DFT results

compound	space group	method	cell parameter a [Å]	lattice parameter b [Å]	unit-cell edge length c [Å]
Cd2Zn4S3Se3	Pmm2	r2SCAN	3.999	4.014	17.19